Calculated properties

When the (110) Mg2TeO5 surface [Cmcm] is calculated with r2SCAN meta-GGA, the ionization potential is 7.09 eV.

We ran r²SCAN+rVV10 on Mg15OsBr6Cl26 [C2/m] and found that its volume is 22.8 A^3/atom.

When chromium antimony triselenide [Pnma] is calculated with r²SCAN+rVV10, the G is 25 GPa and the Young's modulus is 63 GPa.

When the (11-2) Cu6Mg6Sr6Ba3As4P8 surface [C2/m] is calculated with r2SCAN meta-GGA, the γ_surf is 0.80 J/m^2.

We ran HSE06 hybrid DFT on AlIn14Sb3As12 [P1] and found that its calculated electronic band gap is 0.45 eV.

When W2B3 [P-3m1] is calculated with r2SCAN meta-GGA, the magnetic moment per atom is 0.00 Bohr magnetons per atom.

We ran G₀W₀@r²SCAN on SnCs3F5 [Ibam] and found that its calculated G₀W₀ quasiparticle band gap is 4.73 eV.

We ran r²SCAN+rVV10 on Ge9Te2 [P-4m2] and found that its K0 is 42 GPa.

When Ga2NiSrGe [I4mm] is calculated with r2SCAN meta-GGA, the volume is 19.0 A^3/atom.

We ran r2SCAN meta-GGA on PdPtGaAl [P21] and found that its volume is 14.6 A^3/atom.

We ran r²SCAN+rVV10 on Zn4CuS4Cl [P213] and found that its G is 25 GPa and its Young's modulus is 67 GPa.

We ran r²SCAN+rVV10 on CuDyBaSe3 [Cmcm] and found that its volume is 25.3 A^3/atom.